First-principles data

Crystal  Space group  System  Functional  Remark  Result
tetragonal intermetallic Sc6Ru4CuAu  I4/mmm  -  LDA  -  mean density of states in a window of roughly ±0.4 eV centred on E_F 0.512 states/eV per atom
rhombohedral intermetallic EuHg  R-3m  -  PBEsol  -  mean density of states in a window of roughly ±0.4 eV centred on E_F 3.368 states/eV per atom; spin polarization ratio near the Fermi energy 80.24 %; shear modulus (VRH average) 9.36 GPa; Young's modulus E in the Hill approximation 25.53 GPa; frequency of the highest optical mode at Γ in the computed cell 102.4 cm-1; largest atomic spin magnetic moment 6.928 μ_B
V2Pt3S4Se6  P3m1  -  r2SCAN-L  -  mean density of states in a window of roughly ±0.4 eV centred on E_F 0.478 states/eV per atom; spin polarization ratio near the Fermi energy 68.57 %; largest atomic spin magnetic moment 1.434 μ_B
monoclinic nickel aluminum chloride NiAlCl6  C2/m  (100) plane strained biaxially by +4.5%  LDA  -  mean density of states in a window of roughly ±0.4 eV centred on E_F 0.392 states/eV per atom; spin polarization ratio near the Fermi energy 55.23 %; largest atomic spin magnetic moment 0.634 μ_B
monoclinic tantalum aluminum silicide TaAlSi  P2_1/m  (010) plane strained biaxially by -0.75%  r2SCAN  -  mean density of states in a window of roughly ±0.4 eV centred on E_F 0.336 states/eV per atom; E_strain 1.299 meV atom⁻¹; average in-plane stress (tensile positive) -1.620 GPa
Zr2MnCu  Immm  -  PBEsol  -  mean density of states in a window of roughly ±0.4 eV centred on E_F 0.882 states/eV per atom
monoclinic intermetallic Ni7AuAl4  Pm  -  rMS-RPBEl  -  mean density of states in a window of roughly ±0.4 eV centred on E_F 0.542 states/eV per atom
trigonal barium vanadium oxide Ba5V5O14  P-3m1  -  PBEsol  -  mean density of states in a window of roughly ±0.4 eV centred on E_F 0.389 states/eV per atom; spin polarization ratio near the Fermi energy 50.64 %; largest atomic spin magnetic moment 1.591 μ_B
rhombohedral tantalum thallium sulfide Ta3Tl2S6  R32  -  AM05  -  mean density of states in a window of roughly ±0.4 eV centred on E_F 0.272 states/eV per atom
tetragonal intermetallic Zr4Ti4ZnAg3  I4mm  -  rVV10  -  mean density of states in a window of roughly ±0.4 eV centred on E_F 0.981 states/eV per atom
VFeAu4  Cmmm  -  LDA  doubtful  mean density of states in a window of roughly ±0.4 eV centred on E_F 0.918 states/eV per atom; largest atomic spin magnetic moment 2.445 μ_B
orthorhombic In5AlP3Sb3  Amm2  +2.4% strain applied along the [010] axis  vdW-DF3-opt1  -  mean density of states in a window of roughly ±0.4 eV centred on E_F 0.393 states/eV per atom